Simulation summary

HSE06 gives Nb3Ru5B2 (space group P4/mbm) (r2SCAN structure) a G/A (ballistic) across (001) of 0.378 ×10¹⁵ S/m², a G/A (ballistic) across (100) of 0.0857 ×10¹⁵ S/m², a G/A (ballistic) across (110) of 0.0870 ×10¹⁵ S/m², a G/A (ballistic) across (101) of 0.365 ×10¹⁵ S/m² and a G/A (ballistic) across (111) of 0.352 ×10¹⁵ S/m².

PBEsol gives Sc5Sn3 (space group No. 193) (at the r2SCAN equilibrium geometry) a G/A (ballistic) across (0001) of 0.223 ×10¹⁵ S/m², a G/A (ballistic) across (10-10) of 0.193 ×10¹⁵ S/m², a G/A (ballistic) across (11-20) of 0.192 ×10¹⁵ S/m² and a G/A (ballistic) across (10-11) of 0.214 ×10¹⁵ S/m².

PBEsol predicts that Rh2Si (space group Pnma) (r2SCAN structure, axes b < a < c) has a G/A (ballistic) across (001) of 0.599 ×10¹⁵ S/m², a G/A (ballistic) across (100) of 0.527 ×10¹⁵ S/m², a G/A (ballistic) across (010) of 0.494 ×10¹⁵ S/m², a G/A (ballistic) across (110) of 0.501 ×10¹⁵ S/m², a G/A (ballistic) across (101) of 0.565 ×10¹⁵ S/m² and a G/A (ballistic) across (011) of 0.539 ×10¹⁵ S/m².

r2SCAN+SOC predicts that YPtP (space group No. 187) (at the r2SCAN equilibrium geometry) has a G/A (ballistic) across (0001) of 0.393 ×10¹⁵ S/m², a G/A (ballistic) across (10-10) of 0.404 ×10¹⁵ S/m², a G/A (ballistic) across (11-20) of 0.402 ×10¹⁵ S/m² and a G/A (ballistic) across (10-11) of 0.450 ×10¹⁵ S/m².

LAK predicts that Pb2BiAuTe2S3 (space group Pmmn) (r2SCAN structure, axes a < c < b) (remark: without dispersion, so weakly bound layers or chains may lie too far apart) has a G/A (ballistic) across (001) of 0.00409 ×10¹⁵ S/m², a G/A (ballistic) across (100) of 0.105 ×10¹⁵ S/m², a G/A (ballistic) across (010) of 0.0862 ×10¹⁵ S/m², a G/A (ballistic) across (110) of 0.109 ×10¹⁵ S/m², a G/A (ballistic) across (101) of 0.0966 ×10¹⁵ S/m² and a G/A (ballistic) across (011) of 0.0526 ×10¹⁵ S/m².

r2SCAN+SOC gives Lu5Sn3 (space group No. 193) (at the r2SCAN equilibrium geometry) a G/A (ballistic) across (0001) of 0.208 ×10¹⁵ S/m², a G/A (ballistic) across (10-10) of 0.163 ×10¹⁵ S/m², a G/A (ballistic) across (11-20) of 0.166 ×10¹⁵ S/m² and a G/A (ballistic) across (10-11) of 0.194 ×10¹⁵ S/m².

LAK predicts that La2Au (space group No. 62) (structure optimized with r2SCAN, axes chosen so that c > a > b) has a G/A (ballistic) across (111) of 0.396 ×10¹⁵ S/m².

LAK predicts that Ni3C (space group R-3c) (r2SCAN structure) has a G/A (ballistic) across (0001) of 0.757 ×10¹⁵ S/m², a G/A (ballistic) across (10-10) of 0.632 ×10¹⁵ S/m², a G/A (ballistic) across (11-20) of 0.628 ×10¹⁵ S/m² and a G/A (ballistic) across (10-11) of 0.664 ×10¹⁵ S/m².

HSE06 gives TlBi2 (space group No. 191) (at the r2SCAN equilibrium geometry) (remark: without dispersion, so weakly bound layers or chains may lie too far apart; the lattice has imaginary phonons at 295 K in one or more functionals) a G/A (ballistic) across (0001) of 0.707 ×10¹⁵ S/m², a G/A (ballistic) across (10-10) of 0.613 ×10¹⁵ S/m², a G/A (ballistic) across (11-20) of 0.639 ×10¹⁵ S/m² and a G/A (ballistic) across (10-11) of 0.773 ×10¹⁵ S/m².

r2SCAN+SOC predicts that dizirconium silicide (space group No. 140) (remark: not checked against measurements) has a G/A (ballistic) across (001) of 0.521 ×10¹⁵ S/m², a G/A (ballistic) across (100) of 0.294 ×10¹⁵ S/m², a G/A (ballistic) across (110) of 0.290 ×10¹⁵ S/m², a G/A (ballistic) across (101) of 0.458 ×10¹⁵ S/m², a G/A (ballistic) across (111) of 0.420 ×10¹⁵ S/m² and an orientation-averaged ballistic conductance per unit area of 0.387 ×10¹⁵ S/m².

HSE06 gives MnP-type platinum silicide (structure optimized with r2SCAN, axes chosen so that c > a > b) (remark: the lattice has imaginary phonons at 295 K in one or more functionals) a G/A (ballistic) across (111) of 0.455 ×10¹⁵ S/m².

r2SCAN gives shandite Ni3Sn2S2 (at the r2SCAN equilibrium geometry) a G/A (ballistic) across (0001) of 0.302 ×10¹⁵ S/m², a G/A (ballistic) across (10-10) of 0.433 ×10¹⁵ S/m², a G/A (ballistic) across (11-20) of 0.429 ×10¹⁵ S/m² and a G/A (ballistic) across (10-11) of 0.417 ×10¹⁵ S/m².

r2SCAN predicts that NiGe2 (space group Cmce) (r2SCAN structure, axes c < b < a) has a G/A (ballistic) across (111) of 0.665 ×10¹⁵ S/m².

r2SCAN predicts that Pd2As (space group No. 36) (r2SCAN-optimized geometry with lattice parameters a < c < b) has a G/A (ballistic) across (001) of 0.287 ×10¹⁵ S/m², a G/A (ballistic) across (100) of 0.302 ×10¹⁵ S/m², a G/A (ballistic) across (010) of 0.293 ×10¹⁵ S/m², a G/A (ballistic) across (110) of 0.300 ×10¹⁵ S/m², a G/A (ballistic) across (101) of 0.298 ×10¹⁵ S/m² and a G/A (ballistic) across (011) of 0.295 ×10¹⁵ S/m².

r2SCAN predicts that La3Sn4 (space group No. 63) (r2SCAN-optimized geometry with lattice parameters a < b < c) has a G/A (ballistic) across (001) of 0.226 ×10¹⁵ S/m², a G/A (ballistic) across (100) of 0.207 ×10¹⁵ S/m², a G/A (ballistic) across (010) of 0.148 ×10¹⁵ S/m², a G/A (ballistic) across (110) of 0.205 ×10¹⁵ S/m², a G/A (ballistic) across (101) of 0.211 ×10¹⁵ S/m² and a G/A (ballistic) across (011) of 0.176 ×10¹⁵ S/m².

r2SCAN gives YPdGa (space group No. 62) (structure optimized with r2SCAN, axes chosen so that c > a > b) a G/A (ballistic) across (111) of 0.499 ×10¹⁵ S/m².

LAK predicts that Ta4N5 (space group I4/m) (r2SCAN structure) has a G/A (ballistic) across (001) of 0.744 ×10¹⁵ S/m², a G/A (ballistic) across (100) of 0.237 ×10¹⁵ S/m², a G/A (ballistic) across (110) of 0.246 ×10¹⁵ S/m², a G/A (ballistic) across (101) of 0.675 ×10¹⁵ S/m² and a G/A (ballistic) across (111) of 0.624 ×10¹⁵ S/m².

r2SCAN gives BaTaSe3 (space group No. 194) (at the r2SCAN equilibrium geometry) (remark: without dispersion, so weakly bound layers or chains may lie too far apart) a G/A (ballistic) across (0001) of 0.209 ×10¹⁵ S/m², a G/A (ballistic) across (10-10) of 0.104 ×10¹⁵ S/m², a G/A (ballistic) across (11-20) of 0.107 ×10¹⁵ S/m² and a G/A (ballistic) across (10-11) of 0.179 ×10¹⁵ S/m².

LAK predicts that Mo2Ni6P3 (space group No. 59) (r2SCAN-optimized geometry with lattice parameters a < c < b) has a G/A (ballistic) across (111) of 0.374 ×10¹⁵ S/m².

r2SCAN predicts that La3Pd5Si (space group No. 74) (r2SCAN-optimized geometry with lattice parameters a < c < b) has a G/A (ballistic) across (001) of 0.220 ×10¹⁵ S/m², a G/A (ballistic) across (100) of 0.267 ×10¹⁵ S/m², a G/A (ballistic) across (010) of 0.228 ×10¹⁵ S/m², a G/A (ballistic) across (110) of 0.259 ×10¹⁵ S/m², a G/A (ballistic) across (101) of 0.252 ×10¹⁵ S/m² and a G/A (ballistic) across (011) of 0.227 ×10¹⁵ S/m².

r2SCAN gives Ag2ScAl (space group No. 225) (remark: not checked against measurements) a G/A (ballistic) across (001) of 0.505 ×10¹⁵ S/m², a G/A (ballistic) across (110) of 0.521 ×10¹⁵ S/m², a G/A (ballistic) across (111) of 0.557 ×10¹⁵ S/m² and an orientation-averaged ballistic conductance per unit area of 0.530 ×10¹⁵ S/m².

HSE06 predicts that NiSi (space group Pmmn) (r2SCAN structure, axes a < b < c) has a G/A (ballistic) across (001) of 0.591 ×10¹⁵ S/m², a G/A (ballistic) across (100) of 0.509 ×10¹⁵ S/m², a G/A (ballistic) across (010) of 0.491 ×10¹⁵ S/m², a G/A (ballistic) across (110) of 0.504 ×10¹⁵ S/m², a G/A (ballistic) across (101) of 0.572 ×10¹⁵ S/m² and a G/A (ballistic) across (011) of 0.554 ×10¹⁵ S/m².

RPBE gives CrB-type HfAl (remark: not checked against measurements) a G/A (ballistic) across (001) of 0.432 ×10¹⁵ S/m², a G/A (ballistic) across (100) of 0.815 ×10¹⁵ S/m², a G/A (ballistic) across (010) of 0.406 ×10¹⁵ S/m², a G/A (ballistic) across (110) of 0.798 ×10¹⁵ S/m², a G/A (ballistic) across (101) of 0.730 ×10¹⁵ S/m² and a G/A (ballistic) across (011) of 0.426 ×10¹⁵ S/m².

PBEsol predicts that pentatitanium trisilicide (space group No. 193) (remark: not checked against measurements) has a G/A (ballistic) across (0001) of 0.407 ×10¹⁵ S/m², a G/A (ballistic) across (10-10) of 0.293 ×10¹⁵ S/m², a G/A (ballistic) across (11-20) of 0.291 ×10¹⁵ S/m², a G/A (ballistic) across (10-11) of 0.384 ×10¹⁵ S/m² and an orientation-averaged ballistic conductance per unit area of 0.349 ×10¹⁵ S/m².